{"compound": "Ti3PdO", "space_group": "Pm-3m", "method": "r2SCAN meta-GGA", "Drude plasma energy ħΩ_p [eV]": 3.56, "v_F,rms [×10⁵ m/s]": 2.99, "λ × ρ_0 [×10⁻¹⁶ Ω m²]": 13.6, "spin polarisation of the current [%]": -18}
{"compound": "EuSi2", "space_group": "I41/amd", "method": "r2SCAN meta-GGA", "enthalpy of formation [eV/atom]": -0.57}
{"compound": "Os2 Si3", "space_group": "Pbcn, #60", "method": "r2SCAN meta-GGA", "CBM effective mass [mₑ]": 0.41}
{"compound": "Eu2RhIrSn4", "space_group": "Amm2", "method": "r2SCAN meta-GGA", "average Bader volume per Eu atom [Å³]": 20.2, "average Bader volume per Rh atom [Å³]": 22.2, "average Bader volume per Ir atom [Å³]": 25.2, "average Bader volume per Sn atom [Å³]": 24.4}